Within r2SCAN+rVV10, a Pca2_1 Hf0.5Zr0.5O2 (110) slab in vacuum (8 cation layers) (polar axis c, Hf and Zr in alternate planes, at +3% biaxial strain, bare) (remark: not checked against measurements) is found to have an in-plane stress along the cell's 5.21 Å edge (of the equally strained bulk crystal, positive if tensile) of 12.36 GPa, an in-plane stress perpendicular to the cell's 5.21 Å edge (of the equally strained bulk crystal, positive if tensile) of 10.94 GPa, an in-plane shear stress magnitude along the cell's 5.21 Å edge (of the equally strained bulk crystal) of 0.02 GPa, a surface stress along the cell's 5.21 Å edge (positive if tensile) of -2.54 N/m, a surface stress perpendicular to the cell's 5.21 Å edge (positive if tensile) of 0.87 N/m and a magnitude of the shear surface stress along the cell's 5.21 Å edge of 0.02 N/m.
Within r2SCAN+rVV10, a Pca2_1 ZrO2 (001) slab in vacuum (6 cation layers) (polar axis c, at +3% biaxial strain, bare, faces named by its polarization as cut) (remark: not checked against measurements) is found to have an in-plane stress along the cell's 5.21 Å edge (of the equally strained bulk crystal, positive if tensile) of 11.94 GPa, an in-plane stress perpendicular to the cell's 5.21 Å edge (of the equally strained bulk crystal, positive if tensile) of 10.05 GPa and an in-plane shear stress magnitude along the cell's 5.21 Å edge (of the equally strained bulk crystal) of 0.01 GPa.